Calculated properties

When the etch step (*Si)2(*SiF)SiF + F2(g) → (*Si)(*SiF)SiF2 + *SiF (F2 breaking the Si-Si back bond; biaxially strained by +2%) on Si(100)-(2×1):F with one F per dimer atom (periodic slab with a lateral area of 1.23 nm²) is calculated with r2SCAN+rVV10 (remark: its k-points omit Γ, so the gap may be too wide), the highest occupied orbital energy of the initial slab on the absolute vacuum scale is -6.90 eV, the lowest unoccupied orbital energy of the initial slab on the absolute vacuum scale is -5.51 eV, the E_HOMO − E_vac of the slab (after the step, any gaseous product desorbed) is -7.01 eV and the slab LUMO energy vs. vacuum after reaction, with any gas-phase product removed is -5.41 eV.
When the etch step (*O)SiF3 + CH3F(g) → *OCH3 + SiF4(g) (CH3F breaking the last Si-O back bond; once the site has reacted with 2 HF) on α-cristobalite SiO2(101) with 4.9 single silanols per nm² (1.63 nm² cell) is calculated with r2SCAN+rVV10, the highest occupied orbital energy of the initial slab on the absolute vacuum scale is -8.26 eV, the lowest unoccupied orbital energy of the initial slab on the absolute vacuum scale is -1.62 eV, the E_HOMO − E_vac of the slab (after the step, any gaseous product desorbed) is -7.75 eV and the slab LUMO energy vs. vacuum after reaction, with any gas-phase product removed is -1.26 eV.